Formula, Case, Theory, Remark, Result
amorphous indium-gallium oxide (1:1 In:Ga), "O atom (neighbours In at 2.15 Å (which has 5 O), In at 2.15 Å (6 O), In at 2.15 Å (5 O)), no defects, quench #6, broadening = 1 eV, energy calibrated to expt. ZnO peak", r2SCAN with a full core hole, not checked against measurements; a learned potential made the glass, peak cross-section of the O K-edge absorption (1st of 3 peaks) 1.22 Mb; peak cross-section of the O K-edge absorption (2nd of 3 peaks) 0.83 Mb; peak cross-section of the O K-edge absorption (3rd of 3 peaks) 0.66 Mb
aqueous HF/HCl etching of the Si–O bond of Si(OH)₃-OB(OH)₂ (borosilicate glass cluster model), "3 additional explicit water molecules, 1 M preassociated etchant, associative pathway", ωB97M-V/SMD//B3LYP-D4, this method missed its lab check; the change with temperature is unreliable, "Gibbs energy barrier at 80 °C (largest rise from the reactants or any minimum reached first) 62.8 kJ/mol; log10 of the Eyring rate per bond in s⁻¹ (80 °C, 1 mol/L of preassociated etchant) 3.6"
β-Si₃N₄(101̄0) slab with 6.8 HBr adsorbed per nm² of its initially bare face, A = 1.32 nm² per surface cell, r2SCAN+rVV10, "a rebuilt layer, which a real surface needn't reach", shift of the vacuum level from the unmodified surface (against the potential deep in the slab) -0.46 eV
a shorted capacitor of tetragonal (P4mm) PbTiO3 (001) between RuO2-ended SrRuO3(001) electrodes, "17 cation planes thick, ending in PbO, cubic perovskite SrRuO3 strained to fit the film, abrupt single-domain model, with Ca in place of all the outermost cations at its top interface", LDA on r2SCAN+rVV10 geometries, not checked against measurements, energy difference between the polarities (polarized up minus down) -0.11 J/m²
Te on Si's site near the interface of pseudomorphic Si0.75Ge0.25 on Si(001), "2.0 Å into the Si from interface 1, at a site bonded to 4 Si, Fermi level at the VBM of Si0.75Ge0.25, against trigonal Te and Si", HSE, one site in one model; not checked against measurements, formation energy (charge +2) 1.12 eV; formation energy (charge +1) 1.60 eV; formation energy (charge 0) 2.33 eV
bare Ir(111) slab, "C atom (in C8H24N4Ta; bonded to 3 H and N; one of 8 alike) of the adsorbed product of the step Ta(NMe2)5 → Ta(NMe2)4* + NMe2*, coverage = 0.98/nm2", RPBE ΔSCF on r2SCAN+rVV10 geometries, not checked against measurements; the product may have lower forms, "core-level C 1s binding-energy shift (relative to C bonded to 3 H and N in gaseous Ta(NMe2)5, after adding the adsorbate-free surface's work function) -0.33 eV"
Ge-Si bond oxidation in SiGe (modeled as a Ge(SiH₃)(OH)F-SiH₃ cluster) by peracetic acid (PAA) in aqueous solution, "microsolvated by 3 additional H2O, etchant at 1 M, multistep oxidative route, not the lowest identified", ωB97M-V/SMD//B3LYP-D4, this method missed its lab check; ωB97M-V's barriers for Ge and SiGe are far above those from measured etch rates, Gibbs energy barrier at 25 °C (largest rise from the reactants or any minimum reached first) 76.4 kJ/mol
wurtzite gallium mononitride, "pair made of a Ge-for-Ga substitution and a Fe-for-Ga substitution, charge 0, spin 2, about C1 symmetry, nucleus: N with 1 Ge at 1.83 Å, 2 Ga at 1.95 Å and 1 Fe at 2.10 Å, 2.1 Å from the atom with the most spin", r2SCAN on HSE06 geometries, in a test radical the isotropic part was over 25% off the all-electron value, isotropic ¹⁴N hyperfine coupling a 3.82 MHz; axial ¹⁴N hyperfine coupling b (A∥ = a + 2b) 0.67 MHz